Computed values

Task: estimate the r2SCAN+rVV10 result for LaZrAs (P4/nmm, no. 129).
Answer: V/N 24.8 Å³ per atom

Task: estimate the r2SCAN result for Y3Ir3Si (C2/m).
Answer: V/N 20.3 Å³ per atom

Q: What does r2SCAN give for Sm4HoN5 (I4, no. 79)?
A: The V/N is 15.8 Å³ per atom.

Q: What does r2SCAN+rVV10 give for Sn4TeSe3 (Pm, no. 6)?
A: The V/N is 28.4 Å³ per atom.